[r2SCAN+rVV10] isolated TiO2(100) slab of 8 cation layers cleaved from bulk anatase (I41/amd), 2×1 cell, 2 × (3 O replaced by 2 N) on each face per 72 Å² cell (remark: not checked against measurements): longitudinal surface stress along the 7.55 Å edge of the surface cell (negative if compressive) = 3.65 N/m, surface stress τ transverse to the 7.55 Å unit-cell edge (τ > 0 tensile) = 0.32 N/m, absolute off-diagonal component of the surface stress tensor, with one axis along the 7.55 Å cell edge = 0.00 N/m